Formula & Symmetry & Theory & Remark & θ$_D$^el [K] \\
\hline
monoclinic Co$_2$La$_2$O$_5$ & C2/c & MACE-MPA-0 (machine-learned potential) & - & 329.0 \\
orthorhombic Mo$_3$NbW$_2$ & Cmmm & DFT (PBEsol) & - & 411.4 \\
monoclinic BeTe$_2$Zn & Cm & DFT (PBEsol) & - & 266.4 \\
orthorhombic CHfN$_4$Zr$_4$ & Imm2 & DFT (PBEsol) & - & 640.9 \\
MgCd3Te2Se2 & Cmm2 & HSE06 hybrid DFT & - & 184.2 \\
Cr2FeAl & F-43m & DFT (PBEsol) & doubtful & 588.0 \\
monoclinic NiO$_{10}$PdRa$_2$Sr$_4$ & C2/m & PET-MAD-S 1.6 (machine-learned potential) & - & 379.3 \\
orthorhombic Ca$_2$IrRhZn$_4$ & Amm2 & PET-OMat-S (machine-learned potential) & - & 230.1 \\
monoclinic Nb$_2$NiSi$_2$ & C2/m & HSE06 hybrid DFT & - & 603.3 \\
triclinic RuZr$_4$ & P-1 & DFT (PBEsol) & - & 310.4 \\
Zr2Ti3Ni2 & C2/m & DFT (PBEsol) & - & 310.4 \\
monoclinic AgGe$_2$Sr$_2$ & C2/m & DFT (PBEsol) & - & 255.9 \\